Simulation summary

With r²SCAN, we obtain for Au4Gd3Y (Pmm2) an occupation n_5d per Au atom of 9.5 and an occupied Au 5d band centre relative to E_F of -5.15 eV.

With r2SCAN+rVV10, we obtain for LiAgBr2 (P3m1) an E_above_hull of 50 meV atom⁻¹, a cohesive energy of 2.97 eV atom⁻¹ and a ρ of 4.22 g/cm^3.

With r²SCAN, we obtain for GaRu3Ta2 (P4/mmm) an EFG V_zz (Ta) of 7.83 ×10²¹ V/m², a Ta quadrupolar asymmetry parameter η_Q of 0.00, an absolute value of eQV_zz/h at the tantalum nucleus of 600 MHz, a highest ν_NQR(Ta) of 129 MHz, an EFG V_zz (Ga) of -3.77 ×10²¹ V/m² and a Ga quadrupolar asymmetry parameter η_Q of 0.00.

With r2SCAN shifted to the HSE06 gap, we obtain for CaCu2O8V2 (P21/c) an optical absorption edge at 1 μm⁻¹ (direct transitions only) of 3.49 eV, a calculated E_onset − E_g of 0.03 eV, an optical absorption edge at 10 μm⁻¹ (direct transitions only) of 3.54 eV, a direct absorption coefficient at 589 nm of 0.00 per μm and an ideal solar conversion efficiency of a 0.5 micron thick PV cell without phonon-assisted absorption of 1.3 %.